Calculated properties

- KO3Br (11-20) (R3m, no. 160), 11.8 Å thick film: HSEsol calculated electronic band gap 5.49 eV
- Hg2Zn3S5 (R3m), (11-20) surface, 3.9 Å film: PBEsol E_vac − E_VBM 5.85 eV
- W3Au5 (Im-3m, no. 229): PBE ΔE_f 0.73 eV per atom
- GeSi3 (P2/m), (100) surface, 12.8 Å film, hydrogen-capped: PET-OMAD-S (machine-learned potential) surface energy referenced to the bulk and molecular H2 0.183 J m-2
- CuPt3Al12 (Im-3m, no. 229): EAM (force field) volume 15.3 Å3/atom
- Li2MnCoAs2 (001) (P-4m2, no. 115), 18.7 Å thick film: PW91 (remark: doubtful) calculated electronic band gap 0.00 eV
- CsKBr2 (R-3m, no. 166): PBE unit cell dimension a 4.971 angstrom, unit-cell edge length c 24.57 angstrom
- Sn4As3P (Pm-3m, no. 221): PET-OMAD-S (machine-learned potential) G_Hill 33.18 GPa, isotropic Young's modulus in the Voigt–Reuss–Hill (VRH) scheme 86.51 GPa, highest phonon frequency at q = 0 for the cell used in the calculation 164.5 cm⁻¹, excess enthalpy over a mechanical mixture of Fm-3m SnP and Fm-3m SnAs 8.206 meV/atom, Poisson's ratio from the Hill-averaged bulk and shear moduli 0.304, v_L (polycrystal) 4.199 km s⁻¹
- Ga3Se2S (Cm, no. 8), two-dimensional crystal, 2 ML: LDA (remark: doubtful) E_vac − E_VBM 5.83 eV
- Mn2Fe3 (001) (C2/m, no. 12), 8.8 Å thick film: MEAM (force field) specific surface energy 2.06 J m-2
- 4H-Ge (P63/mmc), (0001) surface, 20.0 Å film, hydrogen-capped: HSEsol calculated electronic band gap 0.58 eV
- LaRu2P2 (I4/mmm), (101) surface, 11.4 Å film: r²SCAN work function φ 4.61 eV
- Ga5AlN6 (P31m), (10-10) surface, 9.5 Å film: r²SCAN nearest-neighbor distance averaged over all atoms 1.885 angstrom, geometric slab thickness excluding atomic radii 8.005 angstrom, smallest interatomic separation 1.835 angstrom
- Cd2MgZnS3Te (Pm, no. 6), neutral S-site vacancy (next to 1 Cd, 2 Mg and 1 Zn), supercell of 32 atoms: r²SCAN average outward displacement of the defect's nearest neighbors -0.263 angstrom, maximum atomic displacement in the host lattice 0.694 angstrom
- KNaVF6 (F-43m), Ta substituting for V, 1 in 4: PBEsol unit cell dimension a 8.303 angstrom, mean dopant-site bond length (CN = 6) 1.905 angstrom, atomic volume change ΔΩ/Ω_0 3.378 %
- SrNi2As2 (I4/mmm, no. 139), neutral Ni-site vacancy, biaxial ε_∥ = +1.2%, (001) plane in the ordered lattice's basis, cell size 25 atoms: PBE average outward displacement of the defect's nearest neighbors -0.007 angstrom, maximum atomic displacement in the host lattice 0.055 angstrom